First-principles data

amorphous SiO2 with 4.1 OH per nm², tricarbonyl(trimethylenemethane)ruthenium adsorbed on a full inhibitor layer of butyltrihydroxysilane (bound by Si(nBu)(OH)3 + H* → SiC4H11O2* + H2O; 2.8 per nm²), 1.45 nm² cell, gas at 10 Pa
functional: transition-state theory on r2SCAN+rVV10
remark: not checked against measurements; one patch of a glass that a learned potential made; the slab has a lower form; with estimated vibrations
lg θ_eq for molecular adsorption at 250 °C, with no reactions considered: -7.9